{"formula": "Cd2 S3 Se1 Zn2 (112̄0)", "sg": "R3m, rhombohedral", "case": "4.0 Å slab", "xc": "PBEsol", "electron affinity [eV]": 3.70}
{"formula": "KTiPSe5", "sg": "C2/m", "case": "(001) surface, 13.1 Å film", "xc": "r2SCAN", "electron affinity [eV]": 4.58}
{"formula": "Cl2 O4 Sr1", "case": "neutral vacancy on the O sublattice in a sheet, 28 atoms per supercell", "xc": "MS0", "remark": "doubtful", "electron affinity [eV]": 1.86}
{"formula": "Cl4 Cs2 Mg1 (100)", "sg": "I4/mmm, tetragonal", "case": "10.1 Å slab", "xc": "r2SCAN", "electron affinity [eV]": 0.95}
{"formula": "germanium-III (100)", "case": "H-passivated thin film, t = 8.9 Å", "xc": "LAK", "electron affinity [eV]": 3.51}
{"formula": "Al2 Ga1 O6 Sc1 (101̄0)", "sg": "P3̄m1, trigonal", "case": "5.4 Å slab", "xc": "HSE06", "electron affinity [eV]": 3.57}
{"formula": "Ga1 In3 S1 Se3", "case": "2D sheet", "xc": "r2SCAN+rVV10", "remark": "doubtful", "electron affinity [eV]": 4.24}
{"formula": "ordered Tl₂S₀.₅Se₀.₅ (010)", "sg": "C2/m, monoclinic", "case": "6.5 Å slab", "xc": "vdW-DF2", "electron affinity [eV]": 3.80}
{"formula": "Ga4 Ge1 Sb2 Te1 (100)", "sg": "I4̄2m, tetragonal", "case": "6.0 Å slab", "xc": "LDA", "electron affinity [eV]": 4.52}
{"formula": "In1 Sb1 Se1 Te2", "case": "neutral vacancy on the Se sublattice in a sheet, 35 atoms per supercell", "xc": "HSEsol", "remark": "doubtful", "electron affinity [eV]": 4.58}
{"formula": "AgGaTe₂ (silver gallium ditelluride)", "sg": "R3m, rhombohedral", "case": "(112̄0) face, 11.1 Å slab", "xc": "PBEsol+D3", "electron affinity [eV]": 4.62}
{"formula": "Br3 Rb2 Tl1 (010)", "sg": "Immm, orthorhombic", "case": "10.1 Å slab", "xc": "PBEsol", "electron affinity [eV]": 1.70}
{"formula": "2H-YCuO₂ (112̄0)", "case": "7.0 Å slab", "xc": "HSE06", "electron affinity [eV]": 1.49}
{"formula": "Pb1 Sn1 Te2 (112̄0)", "sg": "R3m, rhombohedral", "case": "6.6 Å slab", "xc": "r2SCAN", "electron affinity [eV]": 3.89}
{"formula": "SnSi3", "sg": "Imm2", "case": "(010) surface, 13.2 Å film, hydrogen-capped", "xc": "N12-SX", "electron affinity [eV]": 3.52}
{"formula": "Ni2PtF8", "sg": "C2/m", "case": "(100) surface, 9.2 Å film", "xc": "HSE06", "remark": "not the ground state", "electron affinity [eV]": 4.74}
{"formula": "Sn₂S₃ (ditin trisulfide)", "sg": "P2₁/m, monoclinic", "case": "2D sheet, 2 layers thick", "xc": "LDA", "electron affinity [eV]": 4.93, "expt.": "Sn2S3 (Pnma): electron affinity = 3.56 eV (single crystal, 300 K, XPS and IPES)"}
{"formula": "CsBi2F7", "sg": "Cmmm", "case": "(100) surface, 10.9 Å film", "xc": "HSE06", "electron affinity [eV]": 2.45}
{"formula": "alpha-BaCu₂Se₂ (010)", "case": "8.3 Å slab", "xc": "PBEsol", "electron affinity [eV]": 2.88}
{"formula": "Cd1 Mg1 Te4 Zn2 (112̄0)", "sg": "R3m, rhombohedral", "case": "8.8 Å slab", "xc": "r2SCAN", "electron affinity [eV]": 3.33}
{"formula": "Mg1 N2 Zn2 (112̄0)", "sg": "P3̄m1, trigonal", "case": "6.6 Å slab", "xc": "r2SCAN", "electron affinity [eV]": 3.57}
{"formula": "Cd2 Eu1 Sb2 (101̄1)", "sg": "P3̄m1, trigonal", "case": "10.7 Å slab", "xc": "r2SCAN", "electron affinity [eV]": 3.42}
{"formula": "Hg2SeTe", "sg": "Pmn21", "case": "(010) surface, 9.0 Å film", "xc": "PBEsol+D3", "electron affinity [eV]": 4.42}
{"formula": "H6 Pt1 Sr2 (110)", "sg": "Cmce, orthorhombic", "case": "10.2 Å slab", "xc": "rev-vdW-DF2", "electron affinity [eV]": 2.23}